Simulation summary

## amorphous Al₂O₃ with a surface F coverage of 7.2 nm⁻², etch step *AlF2 + *O + HF(g) + HF(g) → *AlF2-F + *O-H + HF(g) (HF splitting its H-F bond over AlF2 and O, with a second HF as the proton's relay), site with one Al initially bonded to two F (1.65, 1.72 Å) and two O (1.79, 1.82 Å), cell area 1.11 nm²
HSE06-D3(BJ)//r2SCAN+rVV10 results
remark: not checked against measurements; one patch of a glass that a learned potential made; one site of one small amorphous model; other bonds change too; the surface is metastable, as it has a lower form
reaction energy (from the separated reactants to the separated products, at the best site found): -1.95 eV

## amorphous InGaZnO₄ surface model (OH coverage = 6.9 nm⁻²), band of the Ga-O stretch of OH bonded to two Ga (the higher in wavenumber of 2 such; one mode per cell) at the reacting site after the step O-GaMe2* + H2O → O-GaMe(OH)* + CH4 (earlier: GaMe3 binds at O-H and loses Me as CH4), 1.2 nm² surface cell
GGA-PBEsol results
remark: such values missed their lab check in r2SCAN+rVV10; one small patch, and a learned potential made the glass; the product may have lower forms
harmonic wavenumber: 484 cm-1

## cubic yttrium(III) oxide in Ia3̄, N_O-Hᵢ associate, charge +1, spin 1/2, about C1 symmetry, nucleus: O with 4 Y at 2.30 to 2.34 Å, 2.72 Å from the atom with the most spin
HSE results
remark: this charge is never the stable one
principal ¹⁷O hyperfine value (smallest in size): -0.72 MHz
principal ¹⁷O hyperfine value (middle in size): -0.96 MHz
principal ¹⁷O hyperfine value (largest in size): -59.1 MHz
core-polarization part of the isotropic ¹⁷O hyperfine coupling: 16.7 MHz

## c-elemental silicon, Al_Si-Te_Si associate, total magnetic moment 0 μB for q = +1 and 1 μB for q = 0
HISS results
remark: depends on the cell's size; such values missed their lab check
emission width at 0 K (hole capture at charge 0): 0.06 eV

## Cu in Fm-3m, Ag-P pair (Ag on Cu's site and P on Cu's site), 108-site supercell, 2.68 Å apart, on lattice sites 2.53 Å apart, sharing 4 host neighbours
RPBE on rescaled r2SCAN geometries results
remark: the same calculation in r2SCAN missed its lab check on indium's pairs in Cu and Ag
binding energy (positive if they attract): -0.053 eV

## C in Fd-3m, B on C's site next to interstitial H, net spin 0 μB at charge 0 and 1 μB at charge -1
HISS results
remark: the pair isn't bound at some charges; one vibration describes it poorly; from an extrapolated curve; such barriers missed their lab check, and real ones can be far lower
Marcus capture barrier (electron capture at charge 0): 0.12 eV

## wurtzite gallium mononitride in P6₃mc, Zn_Ga-V_N associate, total magnetic moment 0 μB for q = +2 and 1 μB for q = +1
DD-r2SCAN results
remark: one charge is never the lowest (negative U); such values missed their lab check
relaxation energy (charge +2, from the geometry of charge +1): 0.90 eV
Huang Rhys factor (charge +2, from the geometry of charge +1): 39
effective phonon energy (charge +2, along the +2/+1 configuration coordinate): 20 meV
relaxation energy (charge +1, from the geometry of charge +2): 0.98 eV
Huang Rhys factor (charge +1, from the geometry of charge +2): 39
effective phonon energy (charge +1, along the +2/+1 configuration coordinate): 22 meV

## migration of the P atom deeper into tetragonal MoSi₂ at its Si-terminated (112) surface, from the most stable adsorbed state of P to its most stable absorbed state at depth ≤ 2.15 Å, at 1.2 atoms/nm²
BEEF-vdW + harmonic transition-state theory on rescaled rev-vdW-DF2 geometries and vibrations results
remark: not checked against measurements; the saddle leads to a state with a displaced host atom
log10 of the rate constant in s⁻¹ (200 °C): -35.3
log10 of the rate constant in s⁻¹ (300 °C): -26.9
log10 of the rate constant in s⁻¹ (400 °C): -21.0

## rutile SnO2 in P42/mnm, Mg on Sn's site, charge -1, 1 unpaired electron, no free-carrier scattering, 1e20 defects/cm³
HSE06 (partly with r2SCAN force constants) + T-matrix and Boltzmann transport results
remark: the same calculation in r2SCAN missed its lab check on dopants that give free carriers; the defect's scattering is probably a little low; leaves out scattering by the defect's spin or reorientation; the change in the bonds probably reaches beyond the atoms calculated
mean phonon-defect scattering rate (1.5 THz): 2.7 ns⁻¹
mean phonon-defect scattering rate (2 THz): 8.4 ns⁻¹
mean phonon-defect scattering rate (3 THz): 44 ns⁻¹
mean phonon-defect scattering rate (4 THz): 71 ns⁻¹
mean phonon-defect scattering rate (6 THz): 100 ns⁻¹
mean phonon-defect scattering rate (8 THz): 110 ns⁻¹

## cubic RuSi (ruthenium monosilicide) in Pm3̄m, vacancy-assisted rhenium migration, replacing silicon, with a silicon-site vacancy as its partner
RPBE on r2SCAN geometries results
remark: not checked against measurements; may not be converged with the cell's size
solute-vacancy binding energy (positive if they attract): 0.30 eV

## amorphous phase of In-Ga-Zn-O with 3:2:1 cation stoichiometry, Ga atom (bonded to 5 O; 2.38 Å from the defect) at interstitial H (charge -1; as a hydroxyl; nearest metals Ga at 2.4 Å, Ga at 2.5 Å, In at 2.6 Å, In at 2.9 Å and Ga at 3.3 Å)
r²SCAN results
remark: not checked against measurements; a learned potential made the glass; metals trap two of the electrons, and in HSE06 such forms are almost never as stable as charge +1; without the cell's charged background, about 0.2 eV higher per unit of positive charge; with the core hole its sign may differ
initial-state Ga 1s binding-energy shift (relative to its element's mean in the defect-free film): -0.32 eV
initial-state Ga 1s binding-energy shift (relative to the same atom without the defect): 0.12 eV

## transition state for diffusion of N into the Si-terminated C49-TiSi2(021) surface, axes a < c < b, the most weakly bound atom of an adsorbed layer of 4.9 N atoms/nm² (4 per cell), with the others left on the surface, between its most stable site on the surface and that up to 2.37 Å deep
rev-vdW-DF2 results
remark: the real surface would probably be partly covered by its own adatoms
height of N above the clean surface's top atoms: -0.53 Å
distance from N to the nearest Si: 1.81 Å
distance from N to the nearest Ti: 1.98 Å
distance from N to the nearest other N of the layer: 2.57 Å
Bader charge of N: -1.84 e

## cubic AuAl₂ (gold dialuminide) in Fm3̄m, Pᵢ migration, lowest-energy state has P occupying an Au site with that Au displaced, partial pressures of PH₃ and H₂ both 1 bar, assuming dilute solution and no compound
RPBE + harmonic transition-state theory on rescaled r2SCAN geometries and vibrations results
remark: not checked against measurements; the lowest interstitial has a host atom off its site, which may take a high barrier to reach; in the undisturbed crystal it would dissolve less, bind to vacancies more strongly and perhaps move faster; reaching this path from the most stable site may cost more
log10 of the permeability in atoms/(m s) (100 °C): -13.3
log10 of the permeability in atoms/(m s) (400 °C): 3.3
log10 of the permeability in atoms/(m s) (800 °C): 11.1

## amorphous In-Ga-Zn oxide (In:Ga:Zn = 4:1:1), O atom (neighbours Zn at 2.05 Å (which has 4 O), In at 2.15 Å (5 O), In at 2.16 Å (6 O), In at 2.41 Å (6 O); 2.56 Å from the defect) at an O vacancy (charge +2; the missing O was bonded to 3 In and 2 Zn; nearest metals In at 2.3 Å, Zn at 2.5 Å, In at 2.5 Å, Zn at 2.5 Å and In at 2.6 Å), 1 eV broadening, energy scale calibrated to ZnO's measured peak
r2SCAN with a full core hole results
remark: such values missed their lab check; a learned potential made the glass; includes a lasting rearrangement of the glass
onset of the O K-edge absorption (where the cross-section reaches 0.25 Mb): 531.46 eV
centroid of the O K-edge absorption (over 528 to 548 eV): 537.85 eV
peak energy of the O K-edge absorption (1st of 2 peaks): 534.3 eV
peak energy of the O K-edge absorption (2nd of 2 peaks): 538.2 eV

## amorphous phase of In-Ga-Zn-O with 2:3:1 cation stoichiometry, O atom (bonded to 2 In and 1 Ga; to 2 In and 2 Ga without the defect; 2.44 Å from the defect) at an O vacancy holding two H (charge 0; as two H on metals; the missing O was bonded to 2 In and 2 Ga; nearest metals Ga at 2.2 Å, In at 2.3 Å, In at 2.4 Å, Ga at 2.5 Å and In at 3.4 Å)
r²SCAN results
remark: not checked against measurements; a learned potential made the glass; with the core hole its sign may differ
initial-state O 1s binding-energy shift (relative to its element's mean in the defect-free film): 0.20 eV
initial-state O 1s binding-energy shift (relative to the same atom without the defect): -0.27 eV

## cubic ordered Ga₀.₇₅Al₀.₂₅P in P4̄3m, point defect Liᵢ, alloy with an ordered atomic arrangement
DD-RSH-CAM results
remark: a lower state may be missing; this method missed its lab check
highest stable charge: 1 e
lowest stable charge: 0.00 e